Simulation summary

cubic Sc2O3 (space group Ia-3), Zr on Sc's site, on the Sc site with 6 O neighbours at a mean 2.12 Å, net spin 1 μB at charge 0 and 0 μB at charge -1 by DD-r²SCAN (remark: one charge is never the lowest (negative U); such values missed their lab check) -> ΔE_rel at q = 0, initial geometry q = -1 1.08 eV, HR factor, q = 0, starting at the q = -1 geometry 23, effective phonon energy ħΩ in charge state 0, along the 0/-1 configuration coordinate 41 meV, ΔE_rel at q = -1, initial geometry q = 0 0.97 eV, HR factor, q = -1, starting at the q = 0 geometry 20, effective phonon energy ħΩ in charge state -1, along the 0/-1 configuration coordinate 40 meV
zinc-blende CdTe (space group F-43m), In on Cd's site, charge +1, atom: Cd with 4 Te at 2.83 to 2.89 Å, 4.7 Å from the defect by r²SCAN ΔSCF (remark: such values missed their lab check, which had only other elements) -> ΔEB(Cd 3d) relative to the perfect crystal 0.29 eV, Cd 3d initial-state CLS vs. defect-free bulk 0.30 eV, core-hole screening component of the cadmium 3d XPS chemical shift vs. the defect-free crystal -0.01 eV